transition-state theory on PBEsol with r2SCAN+rVV10's prefactor predicts that an individual Ge atom on the (110) surface of Al (remark: the same calculation in r2SCAN+rVV10 missed its lab check on barriers; the prefactor is assumed, and may be tenfold off) has a rate constant kex(25 °C) per path for exchange with a surface atom of 0.023 s⁻¹, a rate constant kex(100 °C) per path for exchange with a surface atom of 15 s⁻¹, a rate constant kex(250 °C) per path for exchange with a surface atom of 24000 s⁻¹ and a rate constant kex(400 °C) per path for exchange with a surface atom of 1.4e+06 s⁻¹.